Simulation summary

Calculations on CuHgSBr (Pmc21) with r2SCAN+D4, averaged at 300 K yield a mean hole mass of 1.17 mₑ.
Calculations on MgIn2Si2O8 (P21/c) with r2SCAN, averaged at 300 K yield a mean hole mass of 7.49 mₑ.
With r2SCAN, averaged at 300 K, we obtain for Ba3(BO3)P (P63/mmc) a mean hole mass of 0.80 mₑ.
With r2SCAN+D4, averaged at 300 K, we obtain for MoO3 (molybdenum(VI) oxide) (I4mm) a mean hole mass of 1.56 mₑ.
With r2SCAN, averaged at 300 K, we obtain for CaBe2P2 (P-3m1) a mean hole mass of 0.35 mₑ.
Calculations on AuI (gold monoiodide) (Cmme) with r2SCAN, averaged at 300 K yield a mean hole mass of 0.48 mₑ.
Calculations on NaCu3O2 (Ibam) with r2SCAN, averaged at 300 K yield a mean hole mass of 1.534 mₑ.
With a calculation of effective masses (r2SCAN on HSE06+D3's structure, without spin-orbit coupling), we obtain for ScAlSe3 (Ama2) a mean hole mass of 0.55 mₑ, a density-of-states mass of the electrons of 2.16 mₑ, an electron mass in the lightest direction of 0.35 mₑ, an electron mass in the heaviest direction of 25.67 mₑ, an electrons' distance to the next band at their edge of 0.09 eV and a density-of-states mass of the holes of 0.75 mₑ.
Calculations on SbSiTe3 (R-3) with r2SCAN, averaged at 300 K yield a mean hole mass of 0.44 mₑ.
Calculations on Ca3GeTe4 (R3m) with r2SCAN, averaged at 300 K yield a mean hole mass of 0.40 mₑ.
With a calculation of effective masses (r2SCAN on HSE06's structure, without spin-orbit coupling), we obtain for CdSiO3 (cadmium metasilicate) (R-3) a mean hole mass of 2.47 mₑ, a density-of-states mass of the electrons of 0.34 mₑ, an electron mass in the lightest direction of 0.25 mₑ, an electron mass in the heaviest direction of 0.40 mₑ, an electrons' distance to the next band at their edge of 4.40 eV and a density-of-states mass of the holes of 9.50 mₑ.
With a calculation of effective masses (r2SCAN on HSE06+D3's structure, without spin-orbit coupling), we obtain for Sn2P2Se6 (tin selenohypodiphosphate) (R-3) a mean hole mass of 0.50 mₑ, a density-of-states mass of the electrons of 0.40 mₑ, an electron mass in the lightest direction of 0.25 mₑ, an electron mass in the heaviest direction of 1.11 mₑ, an electrons' distance to the next band at their edge of 1.14 eV and a density-of-states mass of the holes of 2.12 mₑ.
Calculations on perovskite lanthanum tantalum oxynitride (Imma) with a calculation of effective masses (r2SCAN on HSE06's structure, without spin-orbit coupling) yield a mean hole mass of 1.41 mₑ, a density-of-states mass of the electrons of 0.53 mₑ, an electron mass in the lightest direction of 0.14 mₑ, an electron mass in the heaviest direction of 4.17 mₑ, an electrons' distance to the next band at their edge of 0.12 eV and a density-of-states mass of the holes of 1.92 mₑ.
With r2SCAN+D4, averaged at 300 K, we obtain for GeBr2 (germanium dibromide) (P-3m1) a mean hole mass of 1.39 mₑ.
With a calculation of effective masses (r2SCAN on HSE06's structure, without spin-orbit coupling), we obtain for ZnInPS (Pmn21) a mean hole mass of 0.42 mₑ, a density-of-states mass of the electrons of 0.14 mₑ, an electron mass in the lightest direction of 0.14 mₑ, an electron mass in the heaviest direction of 0.15 mₑ, an electrons' distance to the next band at their edge of 0.94 eV and a density-of-states mass of the holes of 1.08 mₑ.
With r2SCAN, averaged at 300 K, we obtain for scheelite-type yttrium arsenate (I41/a) a mean hole mass of 3.74 mₑ.